DFT results

Crystal  Symmetry  Theory  Result
TaRu$_3$  R-3m, no. 166  DFT (r2SCAN)  bare Drude plasma energy 4.32 eV; unscreened plasma energy (minimum over polarisation directions) 4.25 eV; energy of the lowest plasmon mode 11.06 eV; plasmonic figure of merit −ε′/ε″ at 633 nm 0.08; opaque-surface solar absorptance α$_{sol}$ 32 %; daylight transmission at 10 nm thickness 13 %
NbMnRuAl  F-43m, no. 216  DFT (r2SCAN)  bare Drude plasma energy 3.03 eV; energy of the lowest plasmon mode 19.07 eV; opaque-surface solar absorptance α$_{sol}$ 45 %; daylight transmission at 10 nm thickness 19 %; mean interband ε″ (800–2500 nm) 35
Au5ZnBi  P4/mmm  DFT (r2SCAN)  bare Drude plasma energy 5.94 eV; unscreened plasma energy (minimum over polarisation directions) 5.66 eV; plasmonic figure of merit −ε′/ε″ at 633 nm 1.4; opaque-surface solar absorptance α$_{sol}$ 22 %; daylight transmission at 10 nm thickness 28 %; hyperbolic bandwidth 0.00 eV
LaScAg$_2$  P4/mmm, no. 123  DFT (r2SCAN)  bare Drude plasma energy 4.50 eV; unscreened plasma energy (minimum over polarisation directions) 3.62 eV; energy of the lowest plasmon mode 11.00 eV; plasmonic figure of merit −ε′/ε″ at 633 nm 0.33; opaque-surface solar absorptance α$_{sol}$ 39 %; daylight transmission at 10 nm thickness 35 %
TaRh$_2$Au  Pmmn, no. 59  DFT (r2SCAN)  bare Drude plasma energy 3.55 eV; unscreened plasma energy (minimum over polarisation directions) 3.02 eV; energy of the lowest plasmon mode 13.38 eV; opaque-surface solar absorptance α$_{sol}$ 42 %; daylight transmission at 10 nm thickness 16 %; hyperbolic bandwidth 0.00 eV
Pd$_4$Cu$_3$As$_2$  P-3m1, no. 164  DFT (r2SCAN)  bare Drude plasma energy 5.34 eV; unscreened plasma energy (minimum over polarisation directions) 3.43 eV; energy of the lowest plasmon mode 12.99 eV; plasmonic figure of merit −ε′/ε″ at 633 nm 0.16; opaque-surface solar absorptance α$_{sol}$ 38 %; daylight transmission at 10 nm thickness 29 %
ZrTaW$_4$  F-43m, no. 216  DFT (r2SCAN)  bare Drude plasma energy 5.01 eV; energy of the lowest plasmon mode 21.56 eV; opaque-surface solar absorptance α$_{sol}$ 43 %; daylight transmission at 10 nm thickness 12 %; mean interband ε″ (800–2500 nm) 18
PtAgAu3  C2/c  DFT (r2SCAN)  bare Drude plasma energy 6.42 eV; unscreened plasma energy (minimum over polarisation directions) 5.77 eV; energy of the lowest plasmon mode 22.22 eV; plasmonic figure of merit −ε′/ε″ at 633 nm 0.48; opaque-surface solar absorptance α$_{sol}$ 32 %; daylight transmission at 10 nm thickness 31 %